Pd$_{2}$Si [Fm-3m], Au replacing Pd, substituted fraction x = 1/16 by revTPSS (remark: doubtful: the average over energy may be far from the value at the Fermi level itself, and can even change the other way) => average DOS within approximately ±0.4 eV of the Fermi level 0.469 states/eV per atom
NbWSe$_{2}$Te$_{2}$ [P-6m2] by r²SCAN (remark: doubtful) => average DOS within approximately ±0.4 eV of the Fermi level 0.482 states/eV per atom
MoAs [P6$_{3}$/mmc], neutral missing Mo atom (site 1 of 2), cell size N$_{atoms}$ = 32 by GGA-PBEsol => average DOS within approximately ±0.4 eV of the Fermi level 0.508 states/eV per atom
GeSi$_{5}$C$_{5}$Sn [P3m1] by DFT-LDA => average DOS within approximately ±0.4 eV of the Fermi level 0.120 states/eV per atom
ordered Zr$_{0.5}$Ti$_{0.5}$N [R-3m], neutral Zr on the Ti site, cell size N$_{atoms}$ = 28 by LAK => average DOS within approximately ±0.4 eV of the Fermi level 0.385 states/eV per atom
PdAu$_{2}$Ag [P2/m] by GGA-PBE => average DOS within approximately ±0.4 eV of the Fermi level 0.336 states/eV per atom
VZn$_{3}$ [Pm-3m], neutral missing vanadium atom, cell size N$_{atoms}$ = 32 by GGA-PBEsol => average DOS within approximately ±0.4 eV of the Fermi level 0.591 states/eV per atom
TiSSe, neutral Se vacancy in a sheet, 36-atom cell by GGA-PBE (remark: doubtful) => average DOS within approximately ±0.4 eV of the Fermi level 0.307 states/eV per atom, spin polarization near the Fermi level 15.42 %
LaY [P3m1] by optB88-vdW => average DOS within approximately ±0.4 eV of the Fermi level 1.535 states/eV per atom
BeNi$_{3}$Al$_{2}$ [Cmmm], neutral Al on the Ni site (12-fold site), cell size N$_{atoms}$ = 24 by GGA-PBE => average DOS within approximately ±0.4 eV of the Fermi level 0.394 states/eV per atom
CuPt-ordered GaAs$_{0.5}$Sb$_{0.5}$ [R3m] by GGA-PBEsol (remark: doubtful) => average DOS within approximately ±0.4 eV of the Fermi level 0.038 states/eV per atom
Zr3Ag3Sn2 [P4mm] by GGA-PBE => average DOS within approximately ±0.4 eV of the Fermi level 0.450 states/eV per atom
In3La3TlGa2 [P3], Ge substituting for Ga (next to 3 In and 6 La), 1 in 6 by GGA-PBE => average DOS within approximately ±0.4 eV of the Fermi level 0.630 states/eV per atom
Si$_{2}$CGe [P3m1], neutral missing Ge atom (site 2 of 3), cell size N$_{atoms}$ = 36 by GGA-PBEsol => average DOS within approximately ±0.4 eV of the Fermi level 0.213 states/eV per atom
NaAlSi [P4/nmm] by rSCAN => average DOS within approximately ±0.4 eV of the Fermi level 0.110 states/eV per atom
Ag6SbAsO8 [P23] by PBEsol+D3(BJ) => average DOS within approximately ±0.4 eV of the Fermi level 0.373 states/eV per atom